Calculated properties

Formula, Symmetry, Method, Formation energy from the elements [eV atom⁻¹], experiment
Tl2Au3Se2Br, No. 12, r²SCAN+rVV10, -0.3, -
VNiB, Pnma, DFT-PBE, -0.5, -
LiPtAu2O4, No. 10, DFT-r2SCAN, -0.7, -
MoCl4, P2/m, r²SCAN+rVV10, -1.1, MoCl4 (phase not stated): formation enthalpy -114.8 kcal/mol (298 K)